Computed values

AgSnF5 [C2/c, No. 15] was studied in r2SCAN (remark: has imaginary modes), where its most imaginary phonon frequency equals -28 cm-1, its highest phonon frequency equals 652 cm-1 and its highest longitudinal phonon frequency at gamma equals 652 cm-1.
Within r2SCAN, Ag2ZnScF7 [Imm2, No. 44] (remark: has imaginary modes) is found to have a most imaginary phonon frequency of -30 cm-1, a highest phonon frequency of 592 cm-1 and a highest longitudinal phonon frequency at gamma of 582 cm-1.
Within r2SCAN+U, Na5Fe3F14 [P21/c, No. 14] (remark: has imaginary modes) is found to have a most imaginary phonon frequency of -48 cm-1, a highest phonon frequency of 625 cm-1 and a highest longitudinal phonon frequency at gamma of 624 cm-1.
SrCuScSeS2 [Cmcm] was studied in r2SCAN (remark: has imaginary modes), where its most imaginary phonon frequency equals -31 cm-1, its highest phonon frequency equals 327 cm-1 and its highest longitudinal phonon frequency at gamma equals 327 cm-1.
CsNiPO4·6H2O [F-43m, No. 216] was studied in r2SCAN+U (remark: has imaginary modes), where its most imaginary phonon frequency equals -103 cm-1 and its highest phonon frequency equals 3395 cm-1.
CuMnF6 [R-3, No. 148] was studied in r2SCAN+U (remark: has imaginary modes), where its most imaginary phonon frequency equals -68 cm-1 and its highest phonon frequency equals 705 cm-1.
CsCu2Cl3 [Cmcm] was studied in r2SCAN+rVV10 (remark: has imaginary modes), where its most imaginary phonon frequency equals -32 cm-1, its highest phonon frequency equals 290 cm-1 and its highest longitudinal phonon frequency at gamma equals 290 cm-1.
SrGeV2O8 [C2/m] was studied in r2SCAN (remark: has imaginary modes), where its most imaginary phonon frequency equals -52 cm-1, its highest phonon frequency equals 1012 cm-1 and its highest longitudinal phonon frequency at gamma equals 1012 cm-1.
Within r2SCAN, Ba5Ag2F12 [C2/m, No. 12] (remark: has imaginary modes) is found to have a most imaginary phonon frequency of -53 cm-1, a highest phonon frequency of 390 cm-1 and a highest longitudinal phonon frequency at gamma of 390 cm-1.
Within r2SCAN, YCuO3 [P63cm] (remark: has imaginary modes) is found to have a most imaginary phonon frequency of -187 cm-1.
BaAg2SiF8 [P2/m, No. 10] was studied in r2SCAN (remark: has imaginary modes), where its most imaginary phonon frequency equals -19 cm-1, its highest phonon frequency equals 786 cm-1 and its highest longitudinal phonon frequency at gamma equals 783 cm-1.
Rb2AgRhCl6 [Fm-3m, No. 225] was studied in r2SCAN+rVV10 (remark: has imaginary modes), where its most imaginary phonon frequency equals -18 cm-1, its highest phonon frequency equals 338 cm-1 and its highest longitudinal phonon frequency at gamma equals 333 cm-1.
Within r2SCAN+U, TiGeVO6 [P42nm, No. 102] (remark: has imaginary modes) is found to have a most imaginary phonon frequency of -29 cm-1 and a highest phonon frequency of 825 cm-1.
BiMgZnO4 [Imma, No. 74] was studied in r2SCAN (remark: has imaginary modes), where its most imaginary phonon frequency equals -265 cm-1.
La2CuMnO6 [C2/m, No. 12] was studied in r2SCAN+U (remark: has imaginary modes), where its most imaginary phonon frequency equals -53 cm-1, its highest phonon frequency equals 667 cm-1 and its highest longitudinal phonon frequency at gamma equals 666 cm-1.
Within r2SCAN+U, FrV(PO4)2 [C2/m, No. 12] (remark: has imaginary modes) is found to have a most imaginary phonon frequency of -56 cm-1, a highest phonon frequency of 1240 cm-1 and a highest longitudinal phonon frequency at gamma of 1239 cm-1.
Ta2B [I4/mcm] was studied in r2SCAN (remark: has imaginary modes), where its most imaginary phonon frequency equals -151 cm-1 and its highest phonon frequency equals 573 cm-1.
Within r2SCAN+rVV10, Y2InCl7 [Pnma, No. 62] (remark: has imaginary modes) is found to have a most imaginary phonon frequency of -18 cm-1 and a highest phonon frequency of 301 cm-1.
Within r2SCAN+U, Nb3MoO8 [Cm, No. 8] (remark: has imaginary modes) is found to have a most imaginary phonon frequency of -210 cm-1, a highest phonon frequency of 876 cm-1 and a highest longitudinal phonon frequency at gamma of 876 cm-1.
Within r2SCAN, ordered Ba0.5Ca0.5O2 [P-1, No. 2] (remark: has imaginary modes) is found to have a most imaginary phonon frequency of -114 cm-1 and a highest phonon frequency of 930 cm-1.
PbLuCuSe3 [Cmcm, No. 63] was studied in r2SCAN (remark: has imaginary modes), where its most imaginary phonon frequency equals -15 cm-1, its highest phonon frequency equals 200 cm-1 and its highest longitudinal phonon frequency at gamma equals 197 cm-1.
Within r2SCAN, CaYAgS3 [C2/m, No. 12] (remark: has imaginary modes) is found to have a most imaginary phonon frequency of -28 cm-1, a highest phonon frequency of 335 cm-1 and a highest longitudinal phonon frequency at gamma of 335 cm-1.
La4Mn5Si4O22 [C2/m, No. 12] was studied in r2SCAN+U (remark: has imaginary modes), where its most imaginary phonon frequency equals -46 cm-1, its highest phonon frequency equals 1127 cm-1 and its highest longitudinal phonon frequency at gamma equals 1127 cm-1.
Within r2SCAN, La3SiO2N3 [Fmm2, No. 42] (remark: has imaginary modes) is found to have a most imaginary phonon frequency of -92 cm-1, a highest phonon frequency of 915 cm-1 and a highest longitudinal phonon frequency at gamma of 912 cm-1.
Ba4BiInO8 [Cmmm, No. 65] was studied in r2SCAN (remark: has imaginary modes), where its most imaginary phonon frequency equals -20 cm-1 and its highest phonon frequency equals 665 cm-1.
Rb3VF6 [C2/m, No. 12] was studied in r2SCAN+U (remark: has imaginary modes), where its most imaginary phonon frequency equals -30 cm-1, its highest phonon frequency equals 557 cm-1 and its highest longitudinal phonon frequency at gamma equals 557 cm-1.
Bi6MoO12 [R-3, No. 148] was studied in r2SCAN (remark: has imaginary modes), where its most imaginary phonon frequency equals -26 cm-1 and its highest phonon frequency equals 777 cm-1.
BiCuW2O8 [P-1] was studied in r2SCAN (remark: has imaginary modes), where its most imaginary phonon frequency equals -24 cm-1 and its highest phonon frequency equals 905 cm-1.
Sr2FeSbO6 [C2/m, No. 12] was studied in r2SCAN+U (remark: has imaginary modes), where its most imaginary phonon frequency equals -31 cm-1 and its highest phonon frequency equals 767 cm-1.
Ca3MoO6 [C2/m] was studied in r2SCAN (remark: has imaginary modes), where its most imaginary phonon frequency equals -125 cm-1 and its highest phonon frequency equals 799 cm-1.
Sb2TeS2 [R-3m] was studied in r2SCAN+rVV10 (remark: has imaginary modes), where its most imaginary phonon frequency equals -64 cm-1 and its highest phonon frequency equals 261 cm-1.
Within r2SCAN, Ag2PdF6 [P42/mnm, No. 136] (remark: has imaginary modes) is found to have a most imaginary phonon frequency of -15 cm-1, a highest phonon frequency of 560 cm-1 and a highest longitudinal phonon frequency at gamma of 551 cm-1.